First-principles data

BaO<sub>8</sub>Sr<sub>3</sub> (Imm2) by DFT (PBEsol) → maximum phonon frequency at Γ (simulation cell) 914.8 cm⁻¹
B<sub>2</sub>GeP<sub>2</sub>Si<sub>3</sub> (C2) by WC → theoretical band-gap energy 0.32 eV
Zr2RuPd (Fm-3m) by DFT (PBEsol) → elastic stiffness coefficient c<sub>44</sub> 53.39 GPa, Poisson's ratio from the Hill-averaged bulk and shear moduli 0.408, longitudinal wave velocity of the polycrystalline aggregate 4.877 km s⁻¹, S-wave velocity of the polycrystalline material 1.919 km s⁻¹, Debye temperature from elastic wave velocities 249.4 K
NOP (Cc) by DFT (LDA) → V/N 11.8 Å^3/atom
Ga4PN3 (P63mc) by DFT (PBEsol) → V/N 13.3 Å^3/atom
TiGe (P21/m) by HSE12s → density of electronic states g(E) within roughly 0.4 eV on either side of the Fermi level 0.384 states/eV per atom
Sc<sub>4</sub>Se<sub>3</sub>Si (I4/mmm), +1% uniaxial strain along [100] by hybrid DFT (HSE06) → theoretical band-gap energy 0.00 eV
TiAl<sub>3</sub> (titanium trialuminide) (Pmmm) by DFT (LDA) (remark: doubtful) → average band velocity magnitude at E<sub>F</sub> 3.831 10⁵ m/s
Cu<sub>3</sub>Hf<sub>3</sub>In<sub>2</sub>Mg<sub>3</sub>Zn (Imm2) by DFT (r2SCAN) → density of electronic states g(E) within roughly 0.4 eV on either side of the Fermi level 0.312 states/eV per atom, G<sub>VRH</sub> 42.67 GPa, Young's modulus (Voigt–Reuss–Hill average) 111.4 GPa, maximum phonon frequency at Γ (simulation cell) 269.6 cm⁻¹, E<sub>mix</sub> (ref. MgHfCuZn and MgHfCuIn, both F-43m) -8.210 meV/atom, Poisson's ratio from the Hill-averaged bulk and shear moduli 0.306
As<sub>2</sub>Se<sub>4</sub>Sr (P1) by PET-OMAD-S (machine-learned potential) → Debye temperature from elastic wave velocities 144.5 K
BiO<sub>6</sub>SbSr<sub>2</sub> (R-3) by DFT (LDA) → E<sub>form</sub> -2.38 eV/atom
Cd5SSe4 (R3m) by r2SCAN+D3(BJ)-ATM+SOC → E<sub>form</sub> -0.76 eV/atom